Within rev-vdW-DF2, the band of the symmetric Si-H stretch of SiH2 bonded to I and O (one mode per cell) at the reacting site after the step O-H* + SiH2I2 → O-SiH2I* + HI on α-cristobalite SiO₂(101) surface with 4.9 single silanol groups per nm² (computational cell 1.6 nm² in area) (remark: such values missed their lab check in r2SCAN+rVV10; the product may have lower forms) is found to have a ν̃_harm of 2191 cm^-1.

Within r2SCAN + SOC + Boltzmann transport with a constant mean free path, TiPdGe [Pnma] (r2SCAN-relaxed structure, b < a < c) (remark: not checked against measurements; its Fermi surface is small, so slight doping could change this greatly) is found to have an orbital magnetoresistance with the field perpendicular to the current (three-axis average, field × mean free path = 100 T nm) of 6.2 %, an orbital magnetoresistance with the field perpendicular to the current (three-axis average, field × mean free path = 1000 T nm) of 210 %, a longitudinal Lorentz-force magnetoresistance Δρ/ρ_0 (three-axis mean, B × mean free path = 100 T nm) of 0.84 % and a longitudinal Lorentz-force magnetoresistance Δρ/ρ_0 (three-axis mean, B × mean free path = 1000 T nm) of 12 %.

An O atom (bonded to 1 In, 1 Ga and 1 Zn at 1.86 to 2.09 Å) in a-InGaZnO₄ cooled at a rate of 3 × 10¹² K/s (quenched, defect-free, sample ID 1) was studied in LAK on r2SCAN geometries (remark: such values missed their lab check; a learned potential made the glass), where its ¹⁷O quadrupolar coupling constant C_Q equals 4.63 MHz.

the gas-phase electron-impact dissociative ionization SnCl(NH₂) + e⁻ → NH₂⁺ + SnCl + 2e⁻ was studied in ωB97M-V//ωB97X-D3(BJ) (remark: not checked against measurements), where its 0 K thermochemical limit for the reaction equals 14.35 eV.

Within transition-state theory on r2SCAN+rVV10, bis(cyclopentadienyl)dihydridomolybdenum adsorbed on a full inhibitor layer of bis(dimethylamino)dimethylsilane (bound by SiMe2(NMe2)2 → SiC4H12N* + C2H6N*; 1.3 per nm²) on bare W(110) surface (1.48 nm² of surface per supercell) (remark: not checked against measurements; with estimated vibrations) is found to have an Arrhenius activation energy of molecular desorption at 250 °C of 0.58 eV, a log10 of the attempt frequency for molecular desorption in s⁻¹ at 250 °C of 17.0, a common logarithm of k_des in s⁻¹ for the molecularly adsorbed species leaving intact at 150 °C of 10.1, a common logarithm of k_des in s⁻¹ for the molecularly adsorbed species leaving intact at 250 °C of 11.5 and a common logarithm of k_des in s⁻¹ for the molecularly adsorbed species leaving intact at 350 °C of 12.4.

The reaction Si-O + HF → Si-F + H-O of one molecule with one Si-O bond in amorphous Si4O5N2 (at one 1.62 Å bond picked as typical, with the attacked Si bonded to 4 O, and the leaving O to 2 Si at an angle of 131° to the bond) was studied in rev-vdW-DF2 on r2SCAN+rVV10 geometries (remark: the same calculation in r2SCAN+rVV10 missed its lab check on reaction energies; a learned potential made the glass), where its net reaction energy E_rxn (reference: molecule in vacuum and empty glass matrix, negative values favorable) equals 0.35 eV.

(cyclopentadienyl)tris(dimethylamido)hafnium adsorbed on a full inhibitor layer of benzotriazole (bound by benzotriazole → C6H4N3* + ½ H2; 4.7 per nm²), less one molecule per cell, on bare Cu(111) surface (1.48 nm² of surface per supercell) was studied in r2SCAN+rVV10 (remark: not checked against measurements), where its non-dissociative adsorption energy (negative if bound) equals -0.83 eV.

Within B3LYP-D4/C-PCM with no outer waters, aqueous [GaCl4]⁻ (tetrahedral, singlet) is found to have a highest normal-mode frequency (harmonic) of 356 cm^-1.

An O atom (neighbours Zn at 1.88 Å (which has 4 O), Zn at 2.01 Å (4 O), In at 2.16 Å (4 O), In at 2.21 Å (5 O); 3.21 Å from the defect) at an O vacancy (charge +1; the missing O was bonded to 1 In, 1 Ga and 1 Zn; nearest metals In at 2.1 Å, Zn at 2.2 Å, Ga at 2.5 Å, Zn at 3.4 Å and Zn at 3.5 Å) in amorphous oxide with a metal composition of In:Ga:Zn = 2:1:2 was studied in DFT-r2SCAN (remark: not checked against measurements; a learned potential made the glass; it may ionize in a larger cell; this form is never the stable one in HSE06), where its ¹⁷O isotropic hyperfine coupling constant equals -70.3 MHz, its principal value of A(¹⁷O) with the smallest magnitude equals -61.4 MHz, its ¹⁷O hyperfine coupling A_yy (intermediate-magnitude principal value) equals -61.4 MHz and its ¹⁷O HFC tensor principal value of greatest magnitude equals -88.1 MHz.

the product complex of the gas-phase ligand exchange GeCl4 + AlH(CH3)2 → GeHCl3 + Al(CH3)2Cl (singlet) was studied in PBE0-D3(BJ)//ωB97X-D3(BJ) (remark: not checked against measurements), where its ΔH(298 K) relative to separated reactants equals -147.7 kJ/mol.

Within r2SCAN+rVV10//rev-vdW-DF2, the reaction Rh(cyclo[CH2CH2CHCHCH2CHCHCH])(Cp)* → Rh(Cp)* + cyclo[CH2CH2CHCHCH2CHCHCH]* on Rh(211) (remark: the same calculation in rev-vdW-DF2 missed its lab check; the barrier may be far too high, as the path may not begin at the reactant's lowest pose; the slab's lower magnetic state isn't used) is found to have an activation energy from the adsorbed reactant of 0.94 eV.

Within HSE06 (partly with r2SCAN force constants) + T-matrix and Boltzmann transport, a Mo_C center in 4H-SiC [P6₃mc] (4H structure, Mo relaxed to an interstitial-like position next to the vacant hexagonal carbon site, defect charge +2, excluding scattering by free carriers, mean over crystal directions) (remark: the same calculation in r2SCAN missed its lab check on dopants that give free carriers; the defect's scattering is probably a little low; rough, as it's largely extrapolated to long waves; from a small supercell, whose images affect the defect strongly) is found to have a κ_L at 300 K with 1 × 10²¹ defects/cm³ of 43.5 W/(m·K).

A nearest-neighbor In_Si–S_Si pair in c-Si (charge +1, atom: In with 3 Si at 2.51 Å and 1 S at 2.73 Å, part of the defect) was studied in PBEsol ΔSCF on r2SCAN geometries (remark: such values missed their lab check, which had only other elements; one k-point can split like atoms by about 0.3 eV), where its In 3d core-level binding energy shift relative to substitutional In on the Si site in charge state -1 equals 1.17 eV.

the gas-phase reaction GaMe2I → GaMe2 + I was studied in a collision-limit estimate on CCSD(T)//PBE0-D3(BJ) (remark: not checked against measurements), where its upper-limit estimate of log10(k_∞ / s⁻¹) at T = 200 °C equals -20.4, its upper-limit estimate of log10(k_∞ / s⁻¹) at T = 300 °C equals -13.9 and its upper-limit estimate of log10(k_∞ / s⁻¹) at T = 400 °C equals -9.4.

Within transition-state theory on HSE06-D3(BJ)//r2SCAN+rVV10, the reaction SiCl2* → SiCl* + Cl* (decomposition of an adsorbed fragment; the group's Cl moves to a surface Si atom that is two bonds from its site) bridging the two atoms of one dimer (Si and Si) on Si₀.₅Ge₀.₅(001)-(2×1) at the Si in-plane lattice parameter (ε = −2.0%), otherwise clean (slab model with a 2.36 nm² lateral cell) (remark: r2SCAN+rVV10 missed its lab check on barriers; one random arrangement of the alloy) is found to have a log₁₀ of the first-order rate constant for barrier crossing at 400 °C, in s⁻¹ of 7.9, a log₁₀ of the first-order rate constant for barrier crossing at 600 °C, in s⁻¹ of 9.0, a log₁₀ of the first-order rate constant for barrier crossing at 800 °C, in s⁻¹ of 9.6 and a log₁₀ of the first-order rate constant for barrier crossing at 1000 °C, in s⁻¹ of 10.1.

CH₃NH* → CH₃* + NH* on Al/Sc-terminated Al₃Sc(111) was studied in harmonic transition-state theory on rev-vdW-DF2 (remark: this method missed its lab check on barriers), where its lg(k_fwd/s⁻¹) at 200 °C equals 0.7, its lg(k_fwd/s⁻¹) at 300 °C equals 2.9, its lg(k_fwd/s⁻¹) at 400 °C equals 4.6 and its log10(k_rev/s⁻¹) at 300 °C, per site at unit coverages equals -5.8.

Within HISS + one-dimensional multiphonon theory with HSE06 coupling, a Ga_P center in ZB InP (N↑ − N↓ equivalent to 0 μB at q = +4 and 1 μB at q = +3, higher-lying local minimum at q = +3) (remark: it has rearranged away from the named sites; one charge is never the lowest (negative U); such values missed their lab check badly, and real capture can be far faster) is found to have a hole capture cross-section σ_p at 300 K via direct multiphonon emission, defect charge q = +3 before capture of 1.9e-18 cm².

A Cl atom (bonded to B, and to Al of the surface; Cl-B 1.88 Å, Cl-surface Al 2.59 Å) of intact adsorbed BCl3 on a-Al₂O₃ (7.2 F/nm²) (0.90 nm⁻² coverage) was studied in r2SCAN ΔSCF on r2SCAN+rVV10 geometries (remark: its lab check passed, but had no case like this; one small patch, and a learned potential made the glass; the surface is metastable, as it has a lower form; partly dissociated, with a bond stretched by over 18%; at best metastable, as a reacted form is lower; a bond of the surface opens), where its Cl 2p3/2 binding energy (referenced to the vacuum level of the adsorbate-free surface, calibrated to one measured line) equals 206.03 eV.

Within transition-state theory on optB88-vdW//r2SCAN+rVV10, tetrakis(dimethylamido)hafnium adsorbed on a full inhibitor layer of bis(dimethylamino)dimethylsilane (bound by SiMe2(NMe2)2 → SiC6H17N2* + ½ H2; 2.0 per nm²), less one molecule per cell, on bare Mo(110) surface (1.54 nm² of surface per supercell) (remark: not checked against measurements; the inhibitors move aside, over an unknown barrier; with estimated vibrations) is found to have an Arrhenius activation energy of molecular desorption at 250 °C of 1.40 eV, a common logarithm of k_des in s⁻¹ for the molecularly adsorbed species leaving intact at 150 °C of 6.4, a common logarithm of k_des in s⁻¹ for the molecularly adsorbed species leaving intact at 250 °C of 9.6 and a common logarithm of k_des in s⁻¹ for the molecularly adsorbed species leaving intact at 350 °C of 11.8.

The reaction CoCp(CO)2 → C7H4CoO2* + H* (by C-H scission; CoCp(CO)2 = dicarbonyl(cyclopentadienyl)cobalt) at a full inhibitor layer of acetylacetone (enol) (bound by Hacac → C5H7O2* + ½ H2; 2.5 per nm²) on bare Ru(0001) surface (1.57 nm² of surface per supercell) was studied in r2SCAN+rVV10 (remark: the inhibitors move aside, over an unknown barrier), where its d_TS(C–H), reacting atoms equals 1.47 Å, its d_TS(H–Ru), reacting atoms equals 1.70 Å and its d_TS(C–Ru), reacting atoms equals 2.16 Å.

Within RPBE, interfacial B at coincident Mo(110)/TiN(001) (solute coverage 1 atom per 0.84 nm², 12:10 coincidence cell, 26.2° rotation, TiN strained -1.9% and -4.1%) (remark: the same calculation in r2SCAN missed its lab check; an idealized interface, with no sites tried inside the TiN; the fracture surfaces are metastable) is found to have a Rice-Wang change in cleavage work per impurity atom (negative when embrittling), impurity left on the Mo side of the cleaved interface of 1.10 eV.

Within PBEsol on r2SCAN geometries, slip by 1/2[111̄] on the (112) plane in NiGa [Pm3̄m] (remark: not checked against measurements; the energy rises all the way to the end) is found to have an unstable stacking fault energy γ_usf with relaxation only normal to the slip plane of 690 mJ/m².

Se on Ge's site in diamond-cubic Ge [Fd-3m] (neutral, 1e20 defects/cm³) was studied in r2SCAN + T-matrix and Boltzmann transport (remark: this method missed its lab check; rough, as its electronic state depends on the k-points; sensitive to a small gap between the defect's levels), where its κ_ph at 300 K for a 20 nm phonon-boundary scattering length equals 6.82 W/(m·K), its κ_ph at 300 K for a 100 nm phonon-boundary scattering length equals 12.6 W/(m·K) and its κ_ph at 300 K for a 1000 nm phonon-boundary scattering length equals 20.2 W/(m·K).

Within DFT-r2SCAN, β-Ga₂O₃ (space group C2/m) doped with 1.6×10²¹ cm⁻³ Hf (4.17% substitution on the Ga sublattice) (periodic array of neutral dopants, site beside 6 O, at the undoped r2SCAN lattice, site symmetry m) (remark: not checked against measurements) is found to have a Δ_SOC(E_F − E_C) for the undoped host with rigid bands at the same electron concentration n of 0.000 eV.